DFT results

We ran rev-vdW-DF2 on CHCHCC on Al/Ru-terminated RuAl(110) and found that its net Bader charge on the adsorbate is -1.63 e, its work function change on adsorption (one adsorbate per 1.01 nm²) is -0.24 eV and its highest harmonic wavenumber of the adsorbate is 3032 cm-1.

When the W(CO)6 adsorption complex on clean Cu(100) (molecularly adsorbed at 0.99 per nm²) is calculated with r2SCAN+rVV10 (remark: at best metastable, as a reacted form is lower in r2SCAN+rVV10), the net Bader charge on the adsorbate is -0.09 e and the work function change on adsorption is -0.29 eV.

We ran rev-vdW-DF2 on Si3H8 adsorbed on (111)-oriented, Ni/Si-terminated NiSi after prior adsorption of 2.6 PF3 per nm² (in-plane cell area 1.16 nm²) (remark: an adsorbed state may be short-lived) and found that its net Bader charge on the adsorbate is 0.09 e, its work function change on adsorption is -0.40 eV and its highest harmonic wavenumber of the adsorbate is 2181 cm-1.

When Mo((CH3)3CN)2Cl2 adsorbed on Mo(110) precovered with 11.4 H per nm² (in-plane cell area 1.75 nm²) is calculated with rev-vdW-DF2, the net Bader charge on the adsorbate is -1.58 e, the work function change on adsorption is -0.82 eV and the highest harmonic wavenumber of the adsorbate is 3051 cm-1.

When CH2C(CH2)NH adsorbed on Hf/N-terminated HfN(100) is calculated with rev-vdW-DF2, the net Bader charge on the adsorbate is -1.24 e, the work function change on adsorption (one adsorbate per 1.03 nm²) is 0.47 eV and the highest harmonic wavenumber of the adsorbate is 3314 cm-1.

When Ru(tmm)(CO)3 adsorbed on Ru(10-15) precovered with 2.4 tmm per nm² (1.69 nm² cell, tmm: trimethylenemethane) is calculated with rev-vdW-DF2 (remark: a ligand is bound by another atom than usual), the net Bader charge on the adsorbate is -1.67 e, the work function change on adsorption is 0.16 eV and the highest harmonic wavenumber of the adsorbate is 3085 cm-1.

We ran r2SCAN+rVV10 on N2 adsorbed on fluorinated bixbyite Y2O3(111), with 3.1 bridging F per nm² (coverage 0.52 per nm², intact) and found that its net Bader charge on the adsorbate is -0.01 e and its vacuum level shift on adsorption is -0.05 eV.

We ran rev-vdW-DF2 on HCO on the (211) surface of iridium precovered with 1.8 CH2CHCH2 species per nm² (in-plane cell area 1.09 nm²) and found that its net Bader charge on the adsorbate is -0.38 e, its work function change on adsorption is 0.12 eV and its highest harmonic wavenumber of the adsorbate is 2847 cm-1.

We ran rev-vdW-DF2 on CH3N(CH2)CH2CH(CH3)O adsorbed on Al/Cu-terminated θ-CuAl2(101) (remark: the surface itself rearranges) and found that its net Bader charge on the adsorbate is -1.69 e, its work function change on adsorption (one adsorbate per 1.41 nm²) is -1.03 eV and its highest harmonic wavenumber of the adsorbate is 3026 cm-1.

When Rh(CO) adsorbed on Rh(100) is calculated with rev-vdW-DF2, the net Bader charge on the adsorbate is -0.26 e, the work function change on adsorption (one adsorbate per 1.16 nm²) is -0.01 eV and the highest harmonic wavenumber of the adsorbate is 1649 cm-1.

When SiHCl3 adsorbed on Si-terminated Mo3Si(110) precovered with 5.9 I per nm² (1.35 nm² cell) is calculated with rev-vdW-DF2, the net Bader charge on the adsorbate is -0.02 e, the work function change on adsorption is -0.24 eV and the highest harmonic wavenumber of the adsorbate is 2236 cm-1.

When CH3 on the Si-terminated TiSi2(111) slab (Strukturbericht C54, initial I adatom density 5.9 per nm²) (in-plane cell area 1.36 nm²) is calculated with rev-vdW-DF2 (remark: the layer has a lower arrangement that the search missed), the net Bader charge on the adsorbate is -0.62 e, the work function change on adsorption is -0.02 eV and the highest harmonic wavenumber of the adsorbate is 3034 cm-1.

We ran rev-vdW-DF2 on SiH3 on Si-terminated NiSi2(111) with 9.5 Cl atoms per nm² preadsorbed (in-plane cell area 1.15 nm²) (remark: the surface itself rearranges; the layer rearranges into a higher form than its reference, and a lower one may exist) and found that its net Bader charge on the adsorbate is 0.26 e, its work function change on adsorption is -0.21 eV and its highest harmonic wavenumber of the adsorbate is 2236 cm-1.

We ran rev-vdW-DF2 on Rh(C2H4) on Al/Rh-terminated RhAl(110) with 11.9 preadsorbed Al atoms/nm² (in-plane cell area 1.01 nm²) and found that its net Bader charge on the adsorbate is -1.49 e, its work function change on adsorption is -0.49 eV and its highest harmonic wavenumber of the adsorbate is 3115 cm-1.

We ran r2SCAN+rVV10 on Mg(C5H5)2/Ti(0001) (clean surface) (molecularly adsorbed at 0.84 per nm²) (remark: the slab's magnetism is unchecked; the slab's magnetism is probably much exaggerated; at best metastable, as a reacted form is lower in r2SCAN+rVV10; some Bader basins are ill defined) and found that its net Bader charge on the adsorbate is -2.17 e.

We ran r2SCAN+rVV10 on aniline adsorbed on β-Si3N4(0001) with 6.0 Cl and 6.0 NH per nm² (molecularly adsorbed at 0.67 per nm²) and found that its net Bader charge on the adsorbate is 0.02 e and its vacuum level shift on adsorption is 0.24 eV.

We ran r2SCAN+rVV10 on RuO4* on rutile SnO2(110) fluorinated with 4.7 on-top and 4.7 bridging F per nm² (molecularly adsorbed at 0.78 per nm²) and found that its net Bader charge on the adsorbate is 0.01 e and its vacuum level shift on adsorption is -0.08 eV.

We ran rev-vdW-DF2 on ZrF on Al-terminated D0₂₃-ZrAl3(110) and found that its net Bader charge on the adsorbate is 0.61 e, its work function change on adsorption (one adsorbate per 1.47 nm²) is 0.44 eV and its highest harmonic wavenumber of the adsorbate is 603 cm-1.

When SiH2Cl adsorbed on Ru/Si-terminated CsCl-type RuSi(110) precovered with 16.5 Ru per nm² (in-plane cell area 0.97 nm²) is calculated with rev-vdW-DF2 (remark: the program warned about an electronic state; an adsorbed state may be short-lived), the net Bader charge on the adsorbate is 0.17 e, the work function change on adsorption is -0.20 eV and the highest harmonic wavenumber of the adsorbate is 2121 cm-1.

When MoH2Cp2 adsorbed on Si-terminated tetragonal MoSi2(112) precovered with 3.6 N(CH3)2 per nm² (in-plane cell area 1.65 nm²) is calculated with rev-vdW-DF2, the net Bader charge on the adsorbate is 0.03 e, the work function change on adsorption is -0.56 eV and the highest harmonic wavenumber of the adsorbate is 3170 cm-1.

When SiF3 adsorbed on Si-terminated IrSi(011) (axes b < a < c) precovered with 15.3 Si per nm² (1.57 nm² cell) is calculated with rev-vdW-DF2 (remark: the surface itself rearranges; the layer is metastable), the net Bader charge on the adsorbate is -0.33 e, the work function change on adsorption is 0.31 eV and the highest harmonic wavenumber of the adsorbate is 905 cm-1.

We ran r2SCAN+rVV10 on GaEt3 adsorbed on bare Cu2O(111) (molecularly adsorbed at 0.81 per nm²) (remark: partly dissociated, with a bond stretched by over 18%; at best metastable, as a reacted form is lower in r2SCAN+rVV10) and found that its net Bader charge on the adsorbate is 0.17 e and its vacuum level shift on adsorption is -0.40 eV.

When CoCp2 adsorbed on Co/Si-terminated CoSi(100) precovered with 10.2 H per nm² (in-plane cell area 1.56 nm²) is calculated with rev-vdW-DF2 (remark: includes a transfer of charge that depends on the cell, and is probably overstated), the net Bader charge on the adsorbate is 0.58 e, the work function change on adsorption is -1.81 eV and the highest harmonic wavenumber of the adsorbate is 3153 cm-1.

We ran rev-vdW-DF2 on atomic H adsorbed on Si-terminated PtSi(011) (axes b < a < c) precovered with 10.1 Si per nm² (in-plane cell area 1.58 nm²) and found that its net Bader charge on the adsorbate is -0.62 e, its work function change on adsorption is 0.03 eV and its highest harmonic wavenumber of the adsorbate is 2013 cm-1.

When adsorbed CHCHCCH on Pt(111) is calculated with rev-vdW-DF2, the net Bader charge on the adsorbate is -0.17 e, the work function change on adsorption (one adsorbate per 1.29 nm²) is -0.73 eV and the highest harmonic wavenumber of the adsorbate is 3033 cm-1.

We ran r2SCAN+rVV10 on GaMe3 adsorbed on GaAs(100)-(2×2), ending in As dimers with one H each (molecularly adsorbed at 0.78 per nm²) and found that its net Bader charge on the adsorbate is -0.13 e and its vacuum level shift on adsorption is 0.25 eV.

When adsorbed Al(CH3)3 on the aluminum-terminated (110) surface of Al3Ti already bearing 3.6 N(CH3)2 per square nanometer (in-plane cell area 1.4 nm²) is calculated with rev-vdW-DF2 (remark: an adsorbed state may be short-lived; it may split as it lands), the net Bader charge on the adsorbate is -0.03 e, the work function change on adsorption is 0.04 eV and the highest harmonic wavenumber of the adsorbate is 3010 cm-1.

When SiH2Cl2 on Si-precovered (13.4 nm⁻²) Ni-terminated δ-Ni2Si(100), b<a<c (in-plane cell area 1.05 nm²) is calculated with rev-vdW-DF2, the net Bader charge on the adsorbate is -0.05 e, the work function change on adsorption is 0.03 eV and the highest harmonic wavenumber of the adsorbate is 2210 cm-1.

When atomic Br on Si-terminated tetragonal WSi2(112) with 6.4 Br per nm² preadsorbed (in-plane cell area 1.24 nm²) is calculated with rev-vdW-DF2 (remark: the surface itself rearranges; the layer rearranges into a higher form than its reference, and a lower one may exist; the layer has a lower arrangement that the search missed), the net Bader charge on the adsorbate is -0.60 e, the work function change on adsorption is -0.12 eV and the highest harmonic wavenumber of the adsorbate is 206 cm-1.

We ran rev-vdW-DF2 on AlFI surface species on a NiAl(100) slab with aluminum termination (remark: some starts fell apart, so it may be short-lived) and found that its net Bader charge on the adsorbate is -0.75 e, its work function change on adsorption (one adsorbate per 1.0 nm²) is 0.69 eV and its highest harmonic wavenumber of the adsorbate is 784 cm-1.

When SiH3CH3 on Si-terminated TaSi2(10-12) with 9.2 Cl atoms per nm² preadsorbed (in-plane cell area 1.53 nm²) is calculated with rev-vdW-DF2 (remark: the surface itself rearranges; the layer has a lower arrangement that the search missed; may include a further rebuilding of the surface; the layer is metastable), the net Bader charge on the adsorbate is 0.01 e, the work function change on adsorption is 0.02 eV and the highest harmonic wavenumber of the adsorbate is 3031 cm-1.

When RhCl(CO)2 adsorbed on a MnP-type RhSi(011) slab (axes b < a < c), Si-terminated and precovered with 7.6 Cl per nm² (in-plane cell area 1.58 nm²) is calculated with rev-vdW-DF2 (remark: the layer rearranges into a higher form than its reference, and a lower one may exist; an adsorbed state may be short-lived), the net Bader charge on the adsorbate is -1.17 e, the work function change on adsorption is 0.04 eV and the highest harmonic wavenumber of the adsorbate is 1917 cm-1.